Calculated properties

According to DFT-PBE, polycrystalline Cu containing 0.18% Zr (grain size 80 nm, Σ5(310) boundaries) has an E$_{segr}$ of -1.80 eV.

According to DFT-PBE, Al with 0.15% Ca, 200 nm grains and Σ5(310) boundaries has an E$_{segr}$ of -1.51 eV.